[r2SCAN with HSE06 band edges] Si2CN4 (Aea2), Sr on Si's site, with chemical potentials relative to the elements of -3.89 eV for Sr and -2.98 eV for Si (remark: the host itself is unstable; the chemical potentials are unsure; not converged with the cell's size; not checked against measurements): formation energy with Fermi level at valence band top (charge -2) = 8.88 eV, formation energy with Fermi level in mid gap = 3.11 eV
[r2SCAN+rVV10 with HSE06 band edges + a hydrogenic model with r2SCAN's band mass] Bi3SbTe6 (R-3m), Br on Te's site, an ordered alloy, on the 3a site with 6 Bi neighbours at a mean 3.26 Å, in the growth that favours it most, with chemical potentials relative to the elements of -1.08 eV for Br and -0.22 eV for Te (remark: not checked against measurements): formation energy with Fermi level at valence band top (charge 0) = 0.59 eV
[r2SCAN+rVV10 with HSE06 band edges] cristobalite-like GeSe2 (I-42d), interstitial P, in the growth that favours it most, with chemical potentials relative to the elements of 0 eV for P (remark: a lower state may be missing; an unsure finite-size correction; not checked against measurements): formation energy with Fermi level at valence band top (charge +3) = 0.73 eV
[DFT-HSE06] ordered Ga₀.₅Al₀.₅Sb (P4̄m2), point defect Pd_Ga, chemically ordered alloy, elemental reservoirs (Δμ_i = 0 for all species) (remark: a hybrid suits this metal reservoir poorly; not checked against measurements): formation energy with Fermi level at valence band top (charge -2) = 2.64 eV
[r2SCAN with HSE06 band edges] B4C (Cm), interstitial Au, in the growth that favours it most, with chemical potentials relative to the elements of 0 eV for Au (remark: a lower state may be missing; not checked against measurements): formation energy with Fermi level at valence band top (charge +1) = 6.79 eV, formation energy with Fermi level at valence band top (charge 0) = 9.63 eV, formation energy with Fermi level at valence band top (charge -2) = 14.45 eV, formation energy with Fermi level at valence band top (charge -3) = 17.10 eV, formation energy with Fermi level in mid gap = 8.69 eV
[r2SCAN with HSE06 band edges] ordered ZnSe₀.₂₅S₀.₇₅ (P4̄3m), point defect Sc_Zn, chemically ordered alloy, growth conditions giving the lowest formation energy, Δμ(Sc) = -2.56 eV, Δμ(Zn) = 0 eV with respect to elemental Sc and Zn (remark: not checked against measurements): formation energy with Fermi level at valence band top (charge +1) = -0.79 eV, formation energy with Fermi level at valence band top (charge -1) = 4.98 eV, formation energy with Fermi level in mid gap = 0.72 eV
[r2SCAN with HSE06 band edges] ordered Ga₀.₈₇₅Al₀.₁₂₅As (F4̄3m), point defect Hf_Al, chemically ordered alloy, growth conditions giving the lowest formation energy, Δμ(Hf) = -1.46 eV, Δμ(Al) = -0.41 eV with respect to elemental Hf and Al (remark: not checked against measurements): formation energy with Fermi level at valence band top (charge +1) = 1.23 eV, formation energy with Fermi level at valence band top (charge 0) = 2.55 eV, formation energy with Fermi level at valence band top (charge -1) = 4.32 eV, formation energy with Fermi level in mid gap = 1.98 eV
[r2SCAN with HSE06 band edges] ordered Hf₀.₅Zr₀.₅O₂ (P2₁), point defect Sc_Hf, chemically ordered alloy, growth conditions giving the lowest formation energy, Δμ(Sc) = -8.01 eV, Δμ(Hf) = -9.21 eV with respect to elemental Sc and Hf (remark: not checked against measurements): formation energy with Fermi level at valence band top (charge +1) = 0.70 eV, formation energy with Fermi level at valence band top (charge -1) = 2.48 eV, formation energy with Fermi level in mid gap = -0.37 eV